crystal	symmetry	case	functional	first bright exciton energy with spin-orbit correction [eV]
Hf2Ti2V2O13	Cmm2	gap: G0W0	derived from HSE06, and from the Bethe-Salpeter equation (on r2SCAN's bands, from G0W0's gap), with any spin-orbit correction	2.85
InPCl8	I-4	gap: G0W0	derived from HSE06, and from the Bethe-Salpeter equation (on r2SCAN's bands, from G0W0's gap), with any spin-orbit correction	5.64